First-principles data

Calculations on a free-standing (111) film of 5 cation layers cut from monoclinic (P21/c) HfO2 (with 1 × (O replaced by 2 Cl) on each face per 49 Å² cell) with r²SCAN+rVV10 (remark: not checked against measurements) yield a distance between cation planes 1 and 2, counting inward from the surface (average of top and bottom faces) of 2.814 angstrom and a distance between cation planes 2 and 3, counting inward from the surface (average of top and bottom faces) of 2.808 angstrom.

Calculations on the reaction SiH2Cl2(g) → SiH2Cl* + Cl* (dissociative adsorption) at two bonded surface atoms (bare Ge and bare Ge) on Si(110) surface with all other surface sites capped by H (1.25 nm² simulation cell) with HSE06-D3(BJ)//r²SCAN+rVV10 (remark: r2SCAN+rVV10 missed its lab check on barriers) yield an activation energy with respect to the adsorbed reactant of 0.38 eV, a transition-state energy relative to the separated reactants of -0.12 eV, a reverse barrier of 1.71 eV and an overall energy barrier (largest rise from any state to a later one) of 0.38 eV.

With RPBE-D3//r²SCAN+rVV10, we obtain for AlMe3 adsorbed on a free monolayer of MoS2 (coverage 0.72 × 10¹⁴ cm⁻², molecular state) (remark: not checked against measurements; counts from the monomer, though the vapour can be largely dimers) an energy of adsorption, negative when adsorption is favorable of -0.59 eV.

With LDA, we obtain for a rutile cell of 8 TiO2 formula units with 2 Ti replaced with Y and 1 O atom removed (lowest arrangement found, (110) film clamped to the lattice of SnO2, space group Imm2, the ideal rutile cell's axes a ≤ b) (remark: the same calculation in r2SCAN+rVV10 missed its lab check; for one orientation of the dopants; r2SCAN+rVV10 missed a lab check of how strain shifts anatase's soft mode; undoped rutile TiO2 comes out much too soft) a soft-mode frequency ωs in the a direction of 77 cm-1, a wavenumber of the soft transverse optical phonon polarised along b of 77 cm-1, a soft-mode frequency along the c axis of 84 cm-1, an a-axis soft-mode contribution normalized to the a-axis ionic dielectric constant of 0.15, a ratio of the soft-mode dielectric strength to the ionic permittivity along b of 0.15 and a soft-mode share of the c-axis lattice permittivity of 0.22.

Calculations on a pair of neutral Mo and Ba atoms in vacuum (lowest-energy spin-unrestricted solution found) with scalar-relativistic r²SCAN yield a 2M_S at R = 1.4 Å of 2 and a 2M_S at R = 2.2 Å of 4.

With r2SCAN, we obtain for an O atom (bonded to 1 In, 1 Ga and 1 Zn; 3.54 Å from the defect) at an O vacancy holding one H (charge -1; as H on metal; the missing O was bonded to 2 Ga and 1 Zn; nearest metals Ga at 2.0 Å, Ga at 2.2 Å, In at 2.6 Å, Zn at 2.6 Å and Ga at 3.3 Å) in amorphous InGaZnO4 of low density (5.24 g/cm³) (remark: not checked against measurements; a learned potential made the glass; it may ionize in a larger cell; metals trap two of the electrons, and in HSE06 such forms are almost never as stable as charge +1; without the cell's charged background, about 0.2 eV higher per unit of positive charge; with the core hole its sign may differ) an initial-state ΔBE(O 1s) vs. the O mean in the defect-free film of 0.28 eV and a ΔEB(O 1s, initial state) with respect to the same site in the defect-free cell of -0.29 eV.

Calculations on full-Heusler ScPd2Sn (r2SCAN-optimized geometry) with r²SCAN + spin-orbit coupling yield a ρ₀λ figure of merit in the constant-mean-free-path approximation of 14.1 ×10⁻¹⁶ Ω m².

Calculations on a Ga atom (bonded to 1 O at 1.80 Å and 2 As at 2.42 to 2.50 Å; 0.0 Å from the defect's centre; 0.9 Å into the In0.5Ga0.5As from the interface) at a Ga dangling bond (backed by two As and one O) (charge +1; 0.9 Å into the In0.5Ga0.5As from the interface) in a stack of Al2O3 on cation-terminated In0.5Ga0.5As(001) with r²SCAN ΔSCF on HSE06 geometries (remark: atoms' shifts narrowly missed their lab check; one small model of the interface; the alloy is an ordered stand-in) yield a ΔBE (Ga 2p, same atom, with defect minus without) of 1.14 eV.